DFT-r2SCAN gives B32 LiZn a mean Bader basin volume (Li) of 3.6 Å³ and a mean Bader basin volume (Zn) of 24.7 Å³. DFT-r2SCAN gives K3Ag(SO4)2 (space group P-3m1, No. 164) a mean Bader basin volume (K) of 18.8 Å³, a mean Bader basin volume (Ag) of 18.1 Å³, a mean Bader basin volume (S) of 3.5 Å³ and a mean Bader basin volume (O) of 15.9 Å³. DFT-r2SCAN predicts that Ca3InO (space group Pm-3m) has a mean Bader basin volume (Ca) of 14.9 Å³, a mean Bader basin volume (In) of 53.2 Å³ and a mean Bader basin volume (O) of 16.8 Å³. r²SCAN+rVV10 predicts that GaAlP2S8 (space group P222) has a mean Bader basin volume (Ga) of 12.5 Å³, a mean Bader basin volume (Al) of 5.2 Å³, a mean Bader basin volume (P) of 10.7 Å³ and a mean Bader basin volume (S) of 32.9 Å³. DFT-r2SCAN gives SmCoGe (space group Pnma, No. 62) a mean Bader basin volume (Sm) of 18.5 Å³, a mean Bader basin volume (Co) of 15.6 Å³ and a mean Bader basin volume (Ge) of 21.5 Å³. r²SCAN+rVV10 gives Hg2PdBr8 (space group C2/m, No. 12) a mean Bader basin volume (Hg) of 23.5 Å³, a mean Bader basin volume (Pd) of 14.4 Å³ and a mean Bader basin volume (Br) of 33.3 Å³. DFT-r2SCAN predicts that Ba20Ru11IrO48 (space group Pm, No. 6) has a mean Bader basin volume (Ba) of 23.8 Å³, a mean Bader basin volume (Ru) of 9.9 Å³, a mean Bader basin volume (Ir) of 11.7 Å³ and a mean Bader basin volume (O) of 13.9 Å³. r²SCAN+U gives KCuRhF6 (space group Imma, No. 74) a mean Bader basin volume (K) of 22.4 Å³, a mean Bader basin volume (Cu) of 8.7 Å³, a mean Bader basin volume (Rh) of 12.1 Å³ and a mean Bader basin volume (F) of 14.3 Å³. DFT-r2SCAN predicts that ScZrNi2 (space group Amm2, No. 38) has a mean Bader basin volume (Sc) of 11.1 Å³, a mean Bader basin volume (Zr) of 15.3 Å³ and a mean Bader basin volume (Ni) of 19.6 Å³. r²SCAN+U predicts that Li4FeO(PO4)2 (space group C2/m, No. 12) has a mean Bader basin volume (Li) of 3.2 Å³, a mean Bader basin volume (Fe) of 6.7 Å³, a mean Bader basin volume (P) of 2.9 Å³ and a mean Bader basin volume (O) of 15.4 Å³. DFT-r2SCAN gives ScAgZnGa (space group F-43m, No. 216) a mean Bader basin volume (Sc) of 11.6 Å³, a mean Bader basin volume (Ag) of 19.9 Å³, a mean Bader basin volume (Zn) of 16.8 Å³ and a mean Bader basin volume (Ga) of 19.2 Å³. DFT-r2SCAN predicts that La6Ir3Sn (space group P2_1/m, No. 11) has a mean Bader basin volume (La) of 25.9 Å³, a mean Bader basin volume (Ir) of 35.6 Å³ and a mean Bader basin volume (Sn) of 43.3 Å³.